- C15H17F2NO2 (P2_1): r2SCAN+rVV10 shifted to the HSE06 gap direct absorption onset at α = 1 μm⁻¹ 3.77 eV, calculated absorption onset relative to the band gap 0.01 eV, direct absorption onset at α = 10 μm⁻¹ 4.02 eV, absorption coefficient at 589 nm from direct transitions 0.00 per μm, ideal solar cell efficiency for a 0.5 μm thick absorber with direct absorption only 0.3 %
- C20H22Cl2CuN2O2 (P-1): r2SCAN+rVV10 shifted to the HSE06 gap direct absorption onset at α = 1 μm⁻¹ 3.53 eV, calculated absorption onset relative to the band gap 0.57 eV, direct absorption onset at α = 10 μm⁻¹ 3.94 eV, absorption coefficient at 589 nm from direct transitions 0.00 per μm, ideal solar cell efficiency for a 0.5 μm thick absorber with direct absorption only 1.9 %
- RbSnBrCl2 (P21/m): r2SCAN+rVV10 shifted to the HSE06 gap direct absorption onset at α = 1 μm⁻¹ 3.61 eV, calculated absorption onset relative to the band gap 0.07 eV, direct absorption onset at α = 10 μm⁻¹ 3.68 eV, absorption coefficient at 589 nm from direct transitions 0.00 per μm, ideal solar cell efficiency for a 0.5 μm thick absorber with direct absorption only 0.9 %
- Y2Zr24O51 (Pmm2): r2SCAN shifted to the HSE06 gap direct absorption onset at α = 1 μm⁻¹ 5.37 eV, calculated absorption onset relative to the band gap 1.41 eV, direct absorption onset at α = 10 μm⁻¹ 5.75 eV, absorption coefficient at 589 nm from direct transitions 0.00 per μm, ideal solar cell efficiency for a 0.5 μm thick absorber with direct absorption only 0.0 %
- RaSr2(PO4)2 (R-3m): r2SCAN shifted to the HSE06 gap direct absorption onset at α = 1 μm⁻¹ 7.55 eV, calculated absorption onset relative to the band gap 0.54 eV, direct absorption onset at α = 10 μm⁻¹ 7.81 eV, absorption coefficient at 589 nm from direct transitions 0.00 per μm, ideal solar cell efficiency for a 0.5 μm thick absorber with direct absorption only 0.0 %
- Sr3MgCoO6 (C2/c): r2SCAN+U shifted to the HSE06 gap direct absorption onset at α = 1 μm⁻¹ 3.25 eV, calculated absorption onset relative to the band gap 0.18 eV, direct absorption onset at α = 10 μm⁻¹ 3.53 eV, absorption coefficient at 589 nm from direct transitions 0.00 per μm, ideal solar cell efficiency for a 0.5 μm thick absorber with direct absorption only 2.4 %
- LiRaRhF6 (P312): r2SCAN shifted to the HSE06 gap direct absorption onset at α = 1 μm⁻¹ 4.61 eV, calculated absorption onset relative to the band gap 0.03 eV, direct absorption onset at α = 10 μm⁻¹ 7.69 eV, absorption coefficient at 589 nm from direct transitions 0.00 per μm, ideal solar cell efficiency for a 0.5 μm thick absorber with direct absorption only 0.0 %
- NaSbTeO6 (P-31c): r2SCAN shifted to the HSE06 gap direct absorption onset at α = 1 μm⁻¹ 4.89 eV, calculated absorption onset relative to the band gap 0.48 eV, direct absorption onset at α = 10 μm⁻¹ 5.50 eV, absorption coefficient at 589 nm from direct transitions 0.00 per μm, ideal solar cell efficiency for a 0.5 μm thick absorber with direct absorption only 0.0 %
- KFeP2O7 (P2_1/c): r2SCAN+U shifted to the HSE06 gap direct absorption onset at α = 1 μm⁻¹ 4.11 eV, calculated absorption onset relative to the band gap 0.07 eV, direct absorption onset at α = 10 μm⁻¹ 4.29 eV, absorption coefficient at 589 nm from direct transitions 0.00 per μm, ideal solar cell efficiency for a 0.5 μm thick absorber with direct absorption only 0.0 %
- C3H2N6O2 (P2_12_12_1): r2SCAN+rVV10 shifted to the HSE06 gap direct absorption onset at α = 1 μm⁻¹ 5.09 eV, calculated absorption onset relative to the band gap 0.02 eV, direct absorption onset at α = 10 μm⁻¹ 5.38 eV, absorption coefficient at 589 nm from direct transitions 0.00 per μm, ideal solar cell efficiency for a 0.5 μm thick absorber with direct absorption only 0.0 %
- BeCl2·4H2O (P2_1/c): r2SCAN+rVV10 shifted to the HSE06 gap direct absorption onset at α = 1 μm⁻¹ 7.00 eV, calculated absorption onset relative to the band gap 0.11 eV, direct absorption onset at α = 10 μm⁻¹ 7.71 eV, absorption coefficient at 589 nm from direct transitions 0.00 per μm, ideal solar cell efficiency for a 0.5 μm thick absorber with direct absorption only 0.0 %
- Ra2BiNbO6 (R-3): r2SCAN shifted to the HSE06 gap direct absorption onset at α = 1 μm⁻¹ 3.47 eV, calculated absorption onset relative to the band gap 0.12 eV, direct absorption onset at α = 10 μm⁻¹ 4.84 eV, absorption coefficient at 589 nm from direct transitions 0.00 per μm, ideal solar cell efficiency for a 0.5 μm thick absorber with direct absorption only 1.5 %